Simulation summary

1. methyl-terminated amorphous SiO2 with residual OH (2.8 Si-CH3 and 1.4 OH per nm²), a model of SiOCH, pyridine adsorbed, 1.45 nm² surface unit cell: ωB97M-V//r2SCAN+rVV10 (remark: not checked against measurements; one patch of a glass that a learned potential made; the slab may have a lower form) energy of molecular adsorption, with negative values meaning bound -0.82 eV